First-principles data

cubic SnMg4SiO8 (F-43m), (001) in-plane biaxial strain of +3%, no out-of-plane cell relaxation | PBE+D3(BJ) (remark: doubtful) | harmonic mean of the directional hole effective masses 3.037 m0
rhombohedral Mg3ScGaO6 (magnesium scandium gallium oxide) (R3m) | GGA-PBEsol | harmonic mean of the directional hole effective masses 1.211 m0
tetragonal B2S2Te (I41md), pressure: 1.5 GPa | GGA-PBE (remark: doubtful) | harmonic mean of the directional hole effective masses 0.452 m0
SiBr4 (P21/c), at 1.5 GPa | r²SCAN (remark: doubtful) | harmonic mean of the directional hole effective masses 2.429 m0
ScInN2 (R-3m) | optB88-vdW | harmonic mean of the directional hole effective masses 0.430 m0
tetragonal ordered Al0.5Ga0.5P (P-4m2), (001) in-plane biaxial strain of -3%, no out-of-plane cell relaxation | GGA-PBEsol | harmonic mean of the directional hole effective masses 0.297 m0 | strain energy per atom 24.13 meV atom⁻¹ | mean biaxial stress (tension positive) -6.641 GPa
trigonal BeCdSSe (P3m1) | RPBE+U | harmonic mean of the directional hole effective masses 0.392 m0
tetragonal SnMg2SiN4 (I-4), ε_[001] = +0.8%, uniaxial | GGA-PBE | harmonic mean of the directional hole effective masses 1.116 m0 | strain energy per atom 0.218 meV atom⁻¹ | stress along the uniaxial loading direction (positive for tension) 0.729 GPa
Pb2MoWO8 (I-4), -3% uniaxial strain along [110] | GLLB-SC (remark: doubtful) | harmonic mean of the directional hole effective masses 1.364 m0
AlBN2 (P3m1), -2% biaxial strain in the (0001) plane | DFT-LDA | harmonic mean of the directional hole effective masses 0.886 m0
orthorhombic GaB7N4P4 (Pmm2) | GFN1-xTB (tight binding) | harmonic mean of the directional hole effective masses 1.815 m0
tetragonal CaLa4ZnSe8 (calcium lanthanum zinc selenide) (I-4) | GGA-PBE (remark: doubtful) | harmonic mean of the directional hole effective masses 0.402 m0
trigonal YScInN3 (yttrium scandium indium nitride) (P3m1), [11-20]–[0001] shear strain: +3.6% | r²SCAN (remark: doubtful) | harmonic mean of the directional hole effective masses 0.524 m0
orthorhombic InGaAlSb3 (indium gallium aluminum antimonide) (Pmm2) | SCAN (remark: doubtful: the gap is so narrow that the bands may be inverted) | harmonic mean of the directional hole effective masses 0.058 m0
RbKNb2O6 (P4/mmm) | GGA-PBE (remark: doubtful) | harmonic mean of the directional hole effective masses 1.518 m0
trigonal MgHg2Zn3Se6 (magnesium mercury zinc selenide) (P31m) | DFT-LDA | harmonic mean of the directional hole effective masses 0.164 m0
CdSnO2 (P4mm) | LDA+U | harmonic mean of the directional hole effective masses 0.735 m0
Cs2LiSbI6 (Fm-3m) | PBE+D4 (remark: doubtful) | harmonic mean of the directional hole effective masses 0.972 m0
Si2GeO6 (C2), +2.25% biaxial strain in the (001) plane, other dimensions held | revPBE+D3(BJ) (remark: doubtful) | harmonic mean of the directional hole effective masses 3.240 m0
monoclinic Zn5CdS3Se3 (Cm) | GGA-PBE | harmonic mean of the directional hole effective masses 0.336 m0
calcite calcium carbonate (R-3c), [1-100]–[0001] shear strain: +1.5% | GGA-PBE (remark: doubtful) | harmonic mean of the directional hole effective masses 2.643 m0
orthorhombic Ca2Sr2As2O (Cmm2) | GGA-PBEsol | harmonic mean of the directional hole effective masses 0.340 m0
rhombohedral InGaO3 (indium gallium oxide) (R32), biaxial ε∥ = -1%, (11-20) plane | GGA-PBE (remark: doubtful) | harmonic mean of the directional hole effective masses 2.422 m0
rhombohedral ZnK2C2O6 (R-3m) | r²SCAN (remark: doubtful) | harmonic mean of the directional hole effective masses 1.728 m0